When a C atom (in C2H3O2; bonded to 3 H and C) of reacted acetic acid (split into C2H3O2 (on La) and H (on O)) on hydroxylated h-La$_{2}$O$_{3}$(0001) with 10.0 OH nm⁻² (0.83 nm⁻² coverage) is calculated with r2SCAN ΔSCF on r2SCAN+rVV10 geometries (remark: its lab check passed, but had no case like this; one of several forms of this termination; the surface is metastable, as it has a lower form; other products may be lower; a little less sure, as it converged slowly), the BE(C 1s) relative to E$_{vac}$ of the surface prior to adsorption (single-line experimental calibration) is 289.42 eV.
When aqueous [Fe(C2H7NO)(OH)(H2O)2]⁺ (distorted trigonal bipyramidal, quintet, ligand bound by 1 alcohol OH and 1 amine N, protonated at coordinated alcohol O; ligand, in any protonation state: ethanolamine) is calculated with ωB97M-V/SMD//B3LYP-D4 with no outer waters, the Fe–N(amine) Wiberg bond index is 0.22, the Fe–ligand alcohol OH Wiberg bond index is 0.12, the Wiberg bond order of the Fe–hydroxide bond is 0.42, the smallest WBI between Fe and a coordinated water molecule is 0.14 and the largest Fe–O(water) Wiberg bond index is 0.17.
We ran rev-vdW-DF2 on CHC* → CH* + C* on the Si/Ti-terminated C54-TiSi$_{2}$(131) surface (a < b < c) (remark: not checked against measurements; the surface itself rearranges) and found that its surface reaction energy ΔE, each adsorbate in its own cell is 0.12 eV.
When an O atom (bonded to 4 In; 3.22 Å from the defect) at an O vacancy holding two H (charge +2; as one H on metal and a hydroxyl; the missing O was bonded to 2 In and 2 Zn; nearest metals Zn at 1.9 Å, In at 2.4 Å, Zn at 2.7 Å, In at 2.7 Å and Zn at 3.1 Å) in a-In-Zn-O (cation ratio In:Zn = 1:2) is calculated with LAK on r2SCAN geometries (remark: such values missed their lab check; a learned potential made the glass), the oxygen-17 quadrupolar coupling C_Q is 1.87 MHz.
We ran r2SCAN ΔSCF on r2SCAN+rVV10 geometries on a Ta atom (bonded to 5 F, and to O of the surface) of intact adsorbed TaF5 on Si(100)-(2×1), with one OH and one H on each dimer, and every OH on the same side of the row (coverage 0.85 per nm²) (remark: not checked against measurements; the surface is metastable, as it has a lower form; less sure, as electrons probably drifted into a level that the hole pulls down; less sure for a transition metal in a compound) and found that its E$_{B}$(Ta 4f7/2) − E$_{B}$(Ta 4f7/2 of Ta bonded to 5 F in gas-phase TaF$_{5}$) is -3.76 eV and its final-state component ΔE$_{final}$ of the Ta 4f7/2 shift from Ta bonded to 5 F in TaF$_{5}$ gas is -2.71 eV.
We ran DD-PBE0 on HSE06 geometries on Ag on Ti's site in rutile TiO2 (P42/mnm) (charge -2, spin 1/2, about C2h symmetry, nucleus: Ti with 6 O at 1.87 to 2.05 Å, 3.49 Å from the atom with the most spin, mean of 2 alike) (remark: hardly checked against measurements for such a metal) and found that its A$_{iso}$(⁴⁷Ti) is -0.10 MHz and its axial component of the ⁴⁷Ti hyperfine tensor, (A∥ − a$_{iso}$)/2 is -0.44 MHz.
We ran LAK on r2SCAN geometries on an O atom (bonded to 4 In; to 3 In and 1 Ga without the defect; 3.54 Å from the defect) at interstitial H (charge -1; as a hydroxyl; nearest metals Ga at 2.3 Å, In at 2.4 Å, Ga at 2.6 Å, In at 2.6 Å and In at 3.4 Å) in a-In-Ga-O (cation ratio In:Ga = 3:1) (remark: such values missed their lab check; a learned potential made the glass; it may ionize in a larger cell; metals trap two of the electrons, and in HSE06 such forms are almost never as stable as charge +1) and found that its oxygen-17 quadrupolar coupling C_Q is -2.57 MHz.
When an ordered monolayer of the phosphonic acid C11H25O3P (R-PO(OH)2 → RPO3H* + H*, R = undecyl, H* on a surface anion) on unfunctionalized AlN(10$\bar{1}$0) is calculated with BEEF-vdW on rev-vdW-DF2 geometries (remark: not checked against measurements; a small difference, which magnifies errors; at one density or more, protons moved, so the layer isn't quite the equation's product; at one density or more, the molecules pull a cation off the surface, and may etch it), the differential reaction energy per molecule from 3.24 to 4.32 molecules/nm² (negative = favorable) is -3.3 eV.
We ran r²SCAN on dual cation-doped m-HfO$_{2}$ (P21/c) with Y on 12.5% and Ti on 6.25% of cation sites and charge-compensating vacancies on 3.12% of O sites (σ = 0, single SQS configuration, Hf$_{26}$Y$_{4}$Ti$_{2}$O$_{62}$) (remark: not checked against measurements; the polar phase is strongly distorted) and found that its relative energy (polar Pca2_1 phase = 0) is -38.9 meV per formula unit.
When the reaction Al-O + HCl → Al-Cl + H-O of one molecule with one Al-O bond in non-crystalline HfAl$_{2}$O$_{5}$ (at one 1.99 Å bond picked for a low transition state, with the attacked Al bonded to 5 O, and the leaving O to 2 Al and 1 Hf at angles of 86° and 130° to the bond, before the molecule comes) is calculated with r2SCAN+rVV10 (remark: a learned potential made the glass), the net charge on the attacked Al by Bader partitioning is 2.49 e and the Bader charge of the leaving oxygen is -1.51 e.
When a Zn atom (bonded to 5 O; to 4 O without the defect; 3.53 Å from the defect) at interstitial H (charge +1; as a hydroxyl; nearest metals Ga at 2.4 Å, Ga at 2.5 Å, Ga at 2.6 Å, In at 2.8 Å and Zn at 2.8 Å) in amorphous In-Ga-Zn oxide (In:Ga:Zn = 2:3:1) is calculated with r²SCAN (remark: such values missed their lab check; a learned potential made the glass), the ⁶⁷Zn C_Q is 10.6 MHz and the quadrupolar asymmetry is 0.13.
When C replacing Si near the interface between nitrided SiO$_{2}$ and the 4H-SiC(11$\bar{2}$0) substrate (4H-SiC region, 3.7 Å from interface no. 1, 4 C in the site's first coordination shell) is calculated with HSE (remark: one site in one model), the spin-only total magnetic moment of the supercell, charge state 0 is 0.00 μB, the minimum bond length at the C atom (C–C bond), charge state 0 is 1.651 Å and the q$_{IAO}$(C), charge state 0 is 0.09 e.
We ran r2SCAN+rVV10//rev-vdW-DF2 on a SiHCl$_{3}$ adsorbate on Si-terminated NbSi$_{2}$(10$\bar{1}$2) bearing 6.5 Br atoms nm⁻² (periodic surface cell of 1.53 square nanometres) (remark: the same calculation in rev-vdW-DF2 missed its lab check on clean surfaces; the surface itself rearranges) and found that its adsorption energy E$_{ads}$ (negative = bound) is -0.37 eV.
When MoSe$_{2}$ (2H polytype, P63/mmc) containing 6.7×10²⁰ Si atoms per cm³ on 2.08% of its Se lattice sites (periodically doped bulk layered solid, neutral dopants, cell held at the pristine r2SCAN+rVV10 size and shape, no spin-orbit interaction) is calculated with TASK on r2SCAN+rVV10 geometries (remark: not checked against measurements), the energy shift on doping of the lowest component of the split conduction band minimum is -0.067 eV, the Bloch spectral weight of the lowest-lying level of the split CB edge is 31 %, the energy shift on doping of the second-lowest component of the split conduction band minimum is 0.036 eV, the fraction of conduction-band-edge spectral weight in the second lowest of the split levels is 55 %, the energy shift due to doping of the third-lowest-lying level of the split conduction band bottom is 0.149 eV and the share of spectral weight in the third-lowest sublevel of the split CBM is 8 %.
We ran r2SCAN+rVV10 on r2SCAN geometries on a single interstitial Ru atom in a-SrTiO$_{3}$ (charge +2, Fermi level at the gap centre, ⟨lowest-energy site⟩ averaged over the simulation cells) (remark: not checked against measurements; a learned potential made the glass) and found that its incorporation energy with respect to bulk Ru is 1.57 eV and its solution energy relative to an isolated Ru atom is -5.10 eV.
We ran RPBE//rev-vdW-DF2 on a Si$_{2}$H$_{6}$ adsorbate on Si-terminated Mo$_{3}$Si(110) bearing 8.9 Cl atoms nm⁻² (periodic surface cell of 1.35 square nanometres) (remark: the same calculation in rev-vdW-DF2 missed its lab check on clean surfaces; an adsorbed state may be short-lived) and found that its adsorption energy E$_{ads}$ (negative = bound) is 0.12 eV.
When a defect pair of a vacancy on the Sc sublattice and substitutional F on the O site in bixbyite Sc$_{2}$O$_{3}$ (charge -2, on the Sc site with 6 O at 2.12 Å, atom: F with 3 Sc at 2.11 to 2.24 Å and 2 O at 2.63 to 2.65 Å, part of the defect) is calculated with r²SCAN, the net Bader charge on F in the ground state is -0.81 e.
When a Cl atom (bonded to 2 Hf of the surface) of the adsorbed product of the step SiCl4 → SiCl3* + Cl* on bare ($\bar{1}$11) surface of monoclinic HfO$_{2}$ (0.76 nm⁻² coverage) is calculated with r2SCAN+rVV10 (remark: the product may have lower forms), the min. Cl-Hf bond length (to surface) is 2.55 Å, the largest Cl(adsorbate)–Hf(surface) bond distance is 2.99 Å and the vertical position with respect to the top non-H surface atom prior to adsorption is 0.9 Å.
When a defect pair of an O self-interstitial and substitutional Mo on the In site in bixbyite In$_{2}$O$_{3}$ (Ia$\bar{3}$) (charge +1, C1 symmetry, local vibrational mode: the 4th highest of 6, mostly of atoms other than the defect's O) is calculated with r²SCAN (remark: its lab check passed, but had no case like this), the isotopic shift in harmonic frequency when the defect's ¹⁶O is replaced by ¹⁸O is -3.0 cm^-1.
We ran HSE06+D3(BJ)//r2SCAN+rVV10 on Fe_2 on single-layer MoTe$_{2}$ (no chemical reaction with the support) (remark: the same calculation in r2SCAN+rVV10 missed its lab check; an atom lies within the surface; rests on an intact structure that is metastable against reacting with the surface; the program warned about an electronic state) and found that its heaped or upright minus flat-lying energy difference is -0.97 eV.
When an O vacancy with added S (charge 0; 0.1 Å into the amorphous Al2O3 from the interface; nearest its centre are S at 0.0 Å, Zn at 2.2 Å and Zn at 2.3 Å) in a stack of amorphous Al2O3 on amorphous InGaZn4O7 is calculated with PBEsol on HSE06 geometries (remark: atoms' shifts narrowly missed their lab check; one small model of the interface; includes a wider rearrangement of the stack), the defect-induced chemical shift of the oxygen 1s binding energy (initial state, one atom, higher-valued of 2 environments at 3.0 Å from the defect centre) is 0.01 eV, the defect-induced O 1s core-level binding energy shift (initial-state approximation, single atom at 3.1 Å from the defect centre, lower-valued of 2 groups there) is -0.18 eV, the mean initial-state O 1s core-electron binding energy shift (ΔCEBE) induced by the defect on 2 atoms lying 3.1 Å from its centre, the higher in value of 2 classes at that radius is -0.04 eV, the defect-induced ΔE$_{B}$(O 1s) (initial state, one atom 3.2 Å from the defect center, 3rd highest of 3 distinct values there) is -0.39 eV, the change in O 1s binding energy on introducing the defect (initial-state model, single-atom value, 2nd highest among 3 kinds of site 3.2 Å from the defect centre) is -0.22 eV and the initial-state O 1s core-level shift (CLS) in binding energy due to the defect for a single atom at 3.2 Å from its centre (highest in value of 3 inequivalent sites there) is -0.07 eV.
We ran DD-PBE0 on HSE06 geometries on substitutional Pt on the Hf site in ordered Hf$_{0.5}$Zr$_{0.5}$O$_{2}$ (Pc) (polar orthorhombic phase, Hf and Zr in alternate (001) planes, charge +1, spin 1/2, about C1 symmetry, nucleus: O with 2 Hf at 2.01 to 2.18 Å and 1 Zr at 2.16 Å, 2.76 Å from the atom with the most spin) and found that its isotropic hyperfine interaction with the oxygen-17 nucleus is -2.50 MHz, its ¹⁷O dipolar hyperfine coupling T (A∥ = a$_{iso}$ + 2T) is -2.88 MHz, its C$_{Q}$(¹⁷O) is 1.56 MHz and its integrated spin magnetization in the atom's Voronoi volume is 0.015 electrons.
When the ligand transfer F* + Al(C2H5)3 → C2H5* + AlF(C2H5)2, which hands C2H5 to a top Al atom (originally bonded to 6 F) on α-AlF3(01-12) at its sixfold site (1.92 nm² cell) is calculated with HSE06-D3(BJ)//r2SCAN+rVV10 (remark: not checked against measurements; the product has a lower form), the reaction energy ΔE = E(separated products) − E(separated reactants) is 0.97 eV and the energy change on desorption of the gaseous product is 2.22 eV.
When interstitial O (1.3 Å outside the electrode's outer plane; nearest its centre are O at 0.0 Å, W at 2.1 Å and W at 2.1 Å) in a stack of monoclinic HfO$_{2}$(010) sandwiched between W(110) electrodes with 5.6 additional O atoms/nm² is calculated with PBEsol on r2SCAN geometries (remark: atoms' shifts narrowly missed their lab check; one small model of the interface), the initial-state W 4f BE with the defect minus that without it, for one atom 3.6 Å from the defect center is 0.07 eV, the initial-state O 1s BE with the defect minus that without it, for one atom 3.6 Å from the defect center is -0.07 eV and the initial-state O 1s BE with the defect minus that without it, for one atom 3.8 Å from the defect center is 0.21 eV.
When TiAl (P4/mmm) (L10 structure, in shear on (111) along [11-2], other stresses relaxed) is calculated with GGA-PBEsol, the shear force per unit deformed area at 1.4% shear strain is 0.69 GPa, the shear force per unit deformed area at 3.5% shear strain is 1.60 GPa, the shear force per unit deformed area at 7% shear strain is 2.79 GPa and the shear force per unit deformed area at 10.5% shear strain is 3.84 GPa.
We ran ωB97M-V//r2SCAN+rVV10 on the reaction O-H* + O-SnCl3* → (O)2SnCl2* + HCl (later ligand exchange; following O-H* + SnCl4 → O-SnCl3* + HCl; the grafted Sn is bonded to one O and one OH of the surface) on hydroxylated rutile SnO$_{2}$(110) with 4.7 terminal OH and 4.7 bridging OH per nm² (1.29 nm² simulation cell) (remark: r2SCAN+rVV10 missed its lab check on barriers; sensitive to the slab's thickness) and found that its energy barrier is 1.14 eV, its reverse barrier height with respect to the products in their adsorbed state is 0.31 eV and its energetic span of the reaction path, desorption included (largest rise from any state to a later one) is 1.31 eV.
When the bond-breaking step (CH$_{3}$)$_{3}$CNH$_{2}$* → CH$_{3}$C(CH$_{2}$)(CH$_{3}$)NH$_{2}$* + hydrogen adatom on ruthenium (0001) with a preadsorbed C$_{2}$H$_{5}$ density of 4.9 nm⁻² (periodic surface cell of 1.02 square nanometres) is calculated with rev-vdW-DF2 (remark: this method missed its lab check on clean surfaces' barriers; the layer has a lower arrangement that the search missed; the layer rearranges into a higher form than its reference, and a lower one may exist; the search may have missed a lower arrangement of the layer; any barrier to entering the layer is left out), the transition-state level on the energy profile, with the gas-phase reactant as zero is 0.21 eV.
When an In atom (bonded to 4 O and 1 H; to 5 O without the defect; 1.97 Å from the defect) at interstitial H (charge -1; as H on metal; nearest metals In at 1.9 Å, In at 2.0 Å, In at 2.3 Å, Ga at 3.2 Å and In at 3.3 Å) in a-In-Ga-O (cation ratio In:Ga = 2:1) is calculated with LAK on r2SCAN geometries (remark: such values missed their lab check, which had only other elements; a learned potential made the glass; usually not the lowest form at this charge), the nuclear quadrupole interaction constant C_Q(¹¹⁵In) is -215 MHz.
When Au on Y's site in YAl3N4 (Cm) (an ordered alloy, in the growth that favours it most, with chemical potentials relative to the elements of -0.05 eV for Au and -2.89 eV for Y) is calculated with r2SCAN with HSE06 band edges (remark: the host itself is unstable; the chemical potentials are unsure; not checked against measurements), the formation energy E$_{f}$ of the defect with charge +2 for a Fermi level at the top of the valence band is 1.39 eV, the formation energy E$_{f}$ of the defect with charge +1 for a Fermi level at the top of the valence band is 2.36 eV, the formation energy E$_{f}$ of the defect with charge 0 for a Fermi level at the top of the valence band is 3.48 eV, the formation energy E$_{f}$ of the defect with charge -1 for a Fermi level at the top of the valence band is 5.23 eV, the formation energy E$_{f}$ of the defect with charge -2 for a Fermi level at the top of the valence band is 7.76 eV and the E$_{form}$ (E$_{F}$ at midgap) is 3.37 eV.
We ran DD-PBE0 on a-In-Ga-Zn-O (In:Ga:Zn = 10:1:1) containing an F_i defect (averaged over sites) (remark: a learned potential made the glass; not checked against measurements; a lower hop is often missed; one hop doesn't show how mobile it is; the sites that gave a value needn't be typical) and found that its minimum hopping barrier E$_{b}$ of F in charge state -1 is 1.16 eV.
We ran transition-state theory on r2SCAN+rVV10 on the reaction Zn-O + CH3OH → Zn-OCH3 + H-O of one molecule with one Zn-O bond in non-crystalline Zn$_{2}$SiO$_{4}$ (one representative site: d(Zn–O) = 2.11 Å, attacked Zn neighbors 4 O, leaving O neighbors 1 Si + 3 Zn, ∠Zn–O–X = 83°, 85°, 125° from this bond) (remark: not checked against measurements; a learned potential made the glass; other bonds change too; may be several orders of magnitude too high; the search is unsure in glasses with a metal; a higher saddle may lie on the way; no tunnelling or back reaction) and found that its reaction rate per bond at 25 °C in equilibrium with a gas reservoir at 1 bar (log10 of the value in s⁻¹) is -32.8.
We ran r2SCAN+rVV10 on a shorted capacitor of wurtzite Al0.67Sc0.33N (0001) between Mo(110) electrodes (8 cation planes thick, ordered alloy with zigzag chains of the rarer cation, bcc Mo strained to fit the film, single domain, with Ga in place of all the outermost cations at its top interface, polarized away from the top interface) (remark: not checked against measurements; an interface reacted) and found that its change in electron barrier height at the top interface relative to the stoichiometric interface is -0.41 eV.